## theta-Al2O3 (C2/m, monoclinic), complex formed by the Al vacancy and the O vacancy, charge 0, spin 1/2, on the Al site with 4 O at a mean 1.77 Å and the O site with 3 Al at a mean 1.83 Å, about Cs symmetry, nucleus: Al with 6 O at 1.85 to 2.04 Å, 1.89 Å from the atom with the most spin, mean of 2 alike
DD-PBE0 on HSE06 geometries results
quadrupole coupling constant CQ(²⁷Al): 3.49 MHz
Voronoi spin population of the atom: -0.005 electrons

## wurtzite AlN (P6_3mc, hexagonal), As atom occupying an Al lattice site, charge -3, spin 1/2, about C1 symmetry, nucleus: Al with 4 N at 1.86 to 1.90 Å, 4.8 Å from the atom with the most spin
HSE06 results
remark: this charge is never the stable one
quadrupole coupling constant CQ(²⁷Al): -2.81 MHz
asymmetry parameter η: 0.68
Voronoi spin population of the atom: 0.008 electrons
site-projected net spin of s character (PAW sphere): 0.002 electrons
l = 1 component of the spin population in the atom's PAW sphere: 0.003 electrons
d-orbital spin population in the atom's PAW sphere: 0.001 electrons